DFT results

| formula | symmetry | theory | ΔE_f [eV/atom] |
|---|---|---|---|
| La₂PdPtGa₄Al₈ | I4/mmm | PBEsol+SOC | -0.67 |
| Nb₂IrRh | P4/mmm | r2SCAN-L | -0.49 |